Simulation summary

r2SCAN+rVV10 run on Sr3Pt2Bi4 (C2/m) finished: real dielectric function ε_1(633 nm) = 0.64, absorptive part ε_2 of the complex permittivity for 633 nm light = 13
r2SCAN run on BaRhIn (#198) finished: real dielectric function ε_1(633 nm) = -3.5, absorptive part ε_2 of the complex permittivity for 633 nm light = 15
r2SCAN run on BaFe2Ga9 (#191) finished: real dielectric function ε_1(633 nm) = 13, absorptive part ε_2 of the complex permittivity for 633 nm light = 40
r2SCAN run on La2ScPd9 (#123) finished: real dielectric function ε_1(633 nm) = 18, absorptive part ε_2 of the complex permittivity for 633 nm light = 21